* pristine Mo(110), reaction MoF6 → MoF4* + F* + F* at a full inhibitor layer of aniline (bound by aniline → C6H6N* + ½ H2; 2.6 per nm²), less one molecule per cell,, 1.54 nm² slab cell, gas phase at 10 Pa: transition-state theory on rev-vdW-DF2//r2SCAN+rVV10 (remark: not checked against measurements; from a constrained structure, not a true saddle; with estimated vibrations) base-10 logarithm of the per-site net rate in s⁻¹ at 250 °C, assuming no competing reactions 4.2, base-10 logarithm of the per-site net rate in s⁻¹ at 400 °C, assuming no competing reactions 4.1, base-10 logarithm of the per-site net rate in s⁻¹ at 550 °C, assuming no competing reactions 4.1
* pristine Ru(0001), reaction C8H10N* + H2O → PhNMe2 + OH* at a full inhibitor layer of N,N-dimethylaniline (bound by PhNMe2 → C8H10N* + ½ H2; 1.9 per nm²), 1.57 nm² slab cell, gas phase at 10 Pa: transition-state theory on optB88-vdW//r2SCAN+rVV10 (remark: r2SCAN+rVV10 missed its lab check on layers' densities and losses; a higher saddle may lie on the way; the loss may only thin the layer) base-10 logarithm of the per-site net rate in s⁻¹ at 150 °C, assuming no competing reactions -7.0, base-10 logarithm of the per-site net rate in s⁻¹ at 250 °C, assuming no competing reactions -5.6, base-10 logarithm of the per-site net rate in s⁻¹ at 350 °C, assuming no competing reactions -4.7, base-10 logarithm of the per-site net rate in s⁻¹ at 450 °C, assuming no competing reactions -3.9